HSE06-D3(BJ)//r²SCAN+rVV10 run on Cu native-oxide surrogate, Cu₂O(100) with 5.6 bridging OH per square nanometer, reaction CoCp2 → Co(C5H5)* + C5H5* (CoCp2 = bis(cyclopentadienyl)cobalt), in-plane cell area 1.43 nm² (remark: r2SCAN+rVV10 missed its lab check on barriers; a higher saddle may lie on the way; a lower path may exist; a spin crossing wasn't calculated; its electronic state is in doubt) finished: Ea from the adsorbed state = 1.52 eV, transition-state energy relative to the separated reactants = 0.69 eV
r²SCAN+rVV10 run on amorphous TiO2 with 4.1 OH per nm², reaction O-H* + Ru(EtCp)(dmpd) → O-Ru(dmpd)* + EtCpH (Ru(EtCp)(dmpd) = (2,4-dimethylpentadienyl)(ethylcyclopentadienyl)ruthenium), 1.46 nm² cell (remark: this method missed its lab check on barriers; one patch of a glass that a learned potential made) finished: Ea from the adsorbed state = 1.64 eV, transition-state energy relative to the separated reactants = 0.22 eV
RPBE//r²SCAN+rVV10 run on Ge(110):H (1 H per top Ge), etch step (*Ge)(*GeH)2GeH + HF(g) → (*Ge)(*GeH)2GeF + H2(g) (HF replacing H), A_cell = 1.36 nm² (remark: r2SCAN+rVV10 missed its lab check on barriers) finished: energy barrier from the adsorbed reactants to the transition state = 1.52 eV, transition-state energy relative to the separated reactants = 1.51 eV, Ea,rev (from adsorbed products) = 1.83 eV
RPBE//r²SCAN+rVV10 run on NH-functionalized TiN(111) with all sites of the next N plane taken by NH, reaction N-H* + SiMe3(NMe2) → N-SiMe3* + HNMe2 (SiMe3(NMe2) = (dimethylamino)trimethylsilane), in-plane cell area 0.93 nm² (remark: r2SCAN+rVV10 missed its lab check on barriers) finished: Ea from the adsorbed state = 3.26 eV, transition-state energy relative to the separated reactants = 3.63 eV
rev-vdW-DF2//r²SCAN+rVV10 run on bare Ru(0001), reaction SiMe3(NMe2) → C5H14NSi* + H* (by C-H scission; SiMe3(NMe2) = (dimethylamino)trimethylsilane), 1.01 nm² cell (remark: r2SCAN+rVV10 missed its lab check on barriers) finished: Ea from the adsorbed state = 0.34 eV, transition-state energy relative to the separated reactants = -0.77 eV
r²SCAN+rVV10 run on α-cristobalite SiO₂ cut along the (101) plane and hydroxylated to 4.9 Q³ Si–OH groups per nm², etch step (*CH2)(*O)2SiF + HCl(g) → (*CH2)(*O)SiClF + *OH (HCl breaking the Si-O back bond; CH2 in place of one of the site's O neighbours), A_cell = 1.63 nm² (remark: this method missed its lab check on barriers) finished: energy barrier from the adsorbed reactants to the transition state = 1.49 eV, transition-state energy relative to the separated reactants = 1.13 eV, activation energy of the reverse reaction = 0.36 eV
HSE06-D3(BJ)//r²SCAN+rVV10 run on Si(111)-2×2 with adatoms, otherwise clean, reaction Br* + H* → HBr(g) (recombinative desorption) at an adatom and the nearest rest atom (Si-Br and Ge-H), in-plane supercell area 1.54 nm² (remark: r2SCAN+rVV10 missed its lab check on barriers; the saddle may be that of another motion) finished: activation energy Ea = 1.95 eV, Ea,rev (from adsorbed products) = 0.02 eV, overall activation energy, largest rise from any state to a later one, with desorption included = 2.39 eV
rev-vdW-DF2//r²SCAN+rVV10 run on Cu(111) whose terrace holds 1.1 I atoms per nm², etch step *CuI + *I → CuI2(g) (the Cu is an adatom, and takes I from the terrace), 0.88 nm² slab cell (remark: not checked against measurements) finished: energy barrier = 0.08 eV, reverse activation barrier relative to the adsorbed products = 0.24 eV
r²SCAN+rVV10 run on otherwise H-covered 4H-SiC(000-1) with bilayer steps, reaction SiH3* + H* → SiH2* + H2(g) (elimination from an adsorbed fragment; the group's H leaves with the other site's H, and its Si atom bonds to that site) at an atom of a step's edge and a top atom bonded to it (Si-SiH3 and C-H), 2.62 nm² cell (remark: not checked against measurements) finished: activation energy Ea = 3.75 eV, Ea,rev (from adsorbed products) = 1.72 eV
r²SCAN+rVV10 run on Si(001)-(2×1):H surface with SB steps of the rebonded type, bare only at the reaction site, reaction GeH3* + H* → GeH2* + H2(g) (elimination from an adsorbed fragment; the group's H leaves with the other site's H, and its Ge atom bonds to that site) at two neighbouring rebonded atoms at a step's foot (Si-GeH3 and Si-H), in-plane supercell area 4.73 nm² (remark: not checked against measurements) finished: activation energy Ea = 2.75 eV, Ea,rev (from adsorbed products) = 1.71 eV
HSE06-D3(BJ)//r²SCAN+rVV10 with a CCSD(T) cluster correction run on β-Si3N4(0001) with 6.0 NH2 and 6.0 NH per nm², etch step (*N)2(*NH)Si(OH) + HF(g) → (*N)2(*NH)SiF + H2O(g) (HF replacing OH), 1.50 nm² cell (remark: r2SCAN+rVV10 missed its lab check on barriers) finished: energy barrier from the adsorbed reactants to the transition state = 1.75 eV, transition-state energy relative to the separated reactants = 1.13 eV, Ea,rev (from adsorbed products) = 1.82 eV
RPBE//r²SCAN+rVV10 run on bare C54-TiSi2(001), reaction Ru(dmpd)2 → C14H21Ru* + H* (by C-H scission; Ru(dmpd)2 = bis(2,4-dimethylpentadienyl)ruthenium), 1.57 nm² cell (remark: r2SCAN+rVV10 missed its lab check on barriers; a higher saddle may lie on the way; crowded by its periodic images; includes a rearrangement of the surface; other bonds change too; the adsorbed molecule has a nearly broken bond; the slab has a lower form) finished: Ea from the adsorbed state = 1.14 eV
HSE06-D3(BJ)//r²SCAN+rVV10 run on H-covered Ge(001)-2×1, with one C atom as the first atom's partner in its dimer, reaction H* + H* → H2(g) (recombinative desorption) at neighbouring atoms of two dimers in one row (Ge-H and Ge-H), in-plane supercell area 2.56 nm² (remark: r2SCAN+rVV10 missed its lab check on barriers) finished: activation energy Ea = 1.77 eV, Ea,rev (from adsorbed products) = 0.21 eV
r²SCAN+rVV10 run on amorphous Al2O3 with 7.2 OH per nm², reaction Hf(OiPr)4 → Hf(OiPr)3* + OiPr* (Hf(OiPr)4 = tetraisopropoxohafnium), 2.22 nm² cell (remark: this method missed its lab check on barriers; a higher saddle may lie on the way; an unconfirmed saddle; includes a surface proton's move; one patch of a glass that a learned potential made; other bonds change too; the saddle may be that of another motion; the slab has a lower form) finished: Ea from the adsorbed state = 0.10 eV
optB88-vdW//r²SCAN+rVV10 run on amorphous HfO2 with 6.7 OH per nm², reaction O-H* + MoO2Br2 → O-MoOBr2(OH)*, 1.19 nm² cell (remark: r2SCAN+rVV10 missed its lab check on barriers; one patch of a glass that a learned potential made) finished: Ea from the adsorbed state = 0.46 eV, transition-state energy relative to the separated reactants = -1.31 eV
HSE06-D3(BJ)//r²SCAN+rVV10 run on otherwise clean GaN(11-20), reaction CH3* → CH2* + H* (decomposition of an adsorbed fragment; the group's H moves to a surface N atom that is three or more bonds from its site, and its C atom bonds to a surface Ga atom that is two bonds from its site) at two bonded surface atoms (Ga-CH3 and N-H), 1.14 nm² cell (remark: r2SCAN+rVV10 missed its lab check on barriers; a structure isn't fully relaxed) finished: activation energy Ea = 2.29 eV, reverse reaction barrier = 0.68 eV
optB88-vdW//r²SCAN+rVV10 run on a-Ta₂O₅ (4.7 OH/nm²), reaction C2H3O2* + H2 → AcOH + H* at a full inhibitor layer of acetic acid (bound by AcOH + OH* → C2H3O2* + H2O; 3.9 per nm²), in-plane cell area 1.27 nm² (remark: r2SCAN+rVV10 missed its lab check on layers' densities and losses; one patch of a glass that a learned potential made; the reference surface relaxed to a lower form; the slab has a lower form) finished: Ea from the adsorbed state = 0.92 eV, transition-state energy relative to the separated reactants = 0.80 eV, adsorbed-product state energy with respect to the isolated reactants = 0.80 eV, reaction energy from the separated reactants to the separated products = 1.98 eV, by-product desorption energy = 1.18 eV
r²SCAN+rVV10 run on clean (110) surface of GaAs, reaction In(CH3)3(g) → In(CH3)2* + CH3* (dissociative adsorption; In(CH3)2 goes to the As atom and CH3 to the Ga atom) at two top atoms that surface each other across a trough (bare Ga and bare As), in-plane supercell area 1.35 nm² (remark: this method missed its lab check on barriers; a lower path may exist; no saddle was found) finished: activation energy relative to the initial point of the path = 0.00 eV
r²SCAN+rVV10 run on amorphous MoO3 with 4.1 OH per nm² (a model of molybdenum's native oxide), reaction OH* + AcOH → OAc* + H2O (AcOH = acetic acid), 1.46 nm² cell (remark: this method missed its lab check on barriers; a lower path may exist; one patch of a glass that a learned potential made) finished: Ea from the adsorbed state = 0.67 eV, transition-state energy relative to the separated reactants = -0.49 eV
rev-vdW-DF2 on r²SCAN+rVV10 geometries run on Hf₂Si₂O₅N₂ glass, reaction Si-O + H2O → Si-OH + H-O of one molecule with one Si-O bond, local geometry of one bond chosen for a low-lying saddle point: length 1.64 Å, target Si attached to 3 O and 1 N, departing O attached to 1 Si and 2 Hf at 90° and 138° relative to the bond (remark: barely checked against measurements; a learned potential made the glass; other bonds change too; probably about 0.2 eV too low, to judge by coupled cluster on molecules; the search is unsure in glasses with a metal; includes the molecule's move from another atom, where it may react more easily; the attacked bond doesn't fully break) finished: barrier height from the molecule's lowest-energy configuration adjacent to the bond = 0.68 eV
r²SCAN+rVV10 run on bare monoclinic ZrO2(-111), etch step NF3(g) → 2 F (each on 1 Zr) + F (on 2 Zr) + N (on 1 O), which forms NO, where the NO is held as a cation (NF3 breaking its N-F bond), 1.33 nm² cell (remark: not checked against measurements) finished: intrinsic activation energy (relative to the adsorbed reactant) = 0.25 eV, transition-state energy relative to the separated reactants = -0.23 eV, Ea,rev = 5.19 eV, Ea,overall (largest rise from any state to a later one) = 0.25 eV
r²SCAN+rVV10 run on CaMgSi₂O₆ glass, reaction Ca-O + H2O → Ca-OH + H-O of one molecule with one Ca-O bond, at one representative 2.27 Å Ca–O bond, attacked Ca coordinated by 6 O, leaving O by 1 Si and 2 Ca at 117° and 135° to that bond (remark: barely checked against measurements; a learned potential made the glass; other bonds change too; probably about 0.2 eV too low, to judge by coupled cluster on molecules; the search is unsure in glasses with a metal; includes the molecule's move from another atom, where it may react more easily; the attacked bond doesn't fully break) finished: barrier height from the molecule's lowest-energy configuration adjacent to the bond = 1.94 eV
r²SCAN+rVV10 run on clean GaP(110), reaction SiH4(g) → SiH3* + H* (dissociative adsorption; SiH3 goes to the P atom and H to the Ga atom) at two bonded surface atoms (bare Ga and bare P), 1.25 nm² cell (remark: this method missed its lab check on barriers) finished: Ea (from the adsorbed state) = 1.08 eV, transition-state energy relative to the separated reactants = 0.69 eV, reverse barrier height = 1.61 eV, overall ΔE‡ (greatest rise from any state to any that follows it) = 1.08 eV
r²SCAN+rVV10 run on glassy AlOF, ligand transfer F* + BCl3 → Cl* + BFCl2, which hands Cl to a top Al atom (originally bonded to 4 F and 2 O), 1.39 nm² slab cell (remark: this method missed its lab check on barriers; a lower path may exist; much of the barrier may be the way back from a partly reacted state; one site of one small amorphous model; the barrier may be largely the molecule's release from another site; the starting site has a lower form) finished: intrinsic activation energy (relative to the adsorbed reactant) = 0.52 eV, transition-state energy relative to the separated reactants = -0.11 eV, reverse activation barrier relative to the adsorbed products = 0.83 eV, overall energy barrier, desorption included (largest energy rise from any state to any later state) = 0.67 eV